## Hf2TiN3 in C2/m
PET-OMAD-S (machine-learned potential) results
formation enthalpy: -1.93 eV per atom

## Cs2AgCuO2 in C2/m
MACE-MPA-0 (machine-learned potential) results
volume: 28.9 Å3/atom

## Heusler MnCo2Si, (110) surface plane, t_film = 7.9 Å
GGA-PBEsol results
specific surface energy: 2.50 J/m2

## chalcopyrite zinc silicon diphosphide in I-42d, (110) surface plane, t_film = 9.5 Å
GGA-PBE results
E_vac − E_VBM: 5.58 eV

## ZrTiNbN3 in Imm2, (010) surface plane, t_film = 8.8 Å
GGA-PBEsol results
mean density of states in a window of roughly ±0.2 eV centred on EF: 0.476 states/eV per atom

## MgZnO2 in P3m1, (11-20) surface, 6.6 Å film
LDA results
remark: doubtful: it includes the strain energy of another functional's geometry
specific surface energy: 1.48 J/m2

## LaSnPb2 in P4/mmm
vdW-DF results
mean density of states in a window of roughly ±0.4 eV centred on EF: 0.614 states/eV per atom

## WMoSe3S in P3m1
HSE06@PBE results
theoretical bandgap: 1.15 eV

## zeta-Fe2N-type tungsten hemicarbide, neutral W_i, 24-atom host supercell
GGA-PBEsol results
maximum host-atom displacement: 0.757 Å

## A15 Nb3Au
rev-vdW-DF2 results
mean density of states in a window of roughly ±0.4 eV centred on EF: 1.175 states/eV per atom

## strontium disilicide in P4332, (001) surface plane, t_film = 6.5 Å
WC results
work function Φ: 3.18 eV

## MgCdSSe in P3m1, Li_Cd, 1 of 9 replaced
PET-OMat-S (machine-learned potential) results
energy of substitution: -0.59 eV

## germanium(II) telluride in Cm, neutral V_Te, biaxially strained by -1.6% in the (10-10) plane, supercell of 32 atoms, germanium-rich
LDA results
E_f: 2.26 eV

## Ga3P2As in Imm2, (010) surface, 17.5 Å film
LDA results
E_vac − E_VBM: 5.19 eV

## Al4PAsSb2 in Cm
MS2 results
remark: doubtful
electron band mass: 0.17 m_0

## muriate of potash in Immm, neutral V_K, biaxially strained by -1% in the (110) plane, supercell of 32 atoms, chlorine-rich
PBE+D3(BJ) results
remark: doubtful: it includes the strain energy of another functional's geometry
E_f: 1.29 eV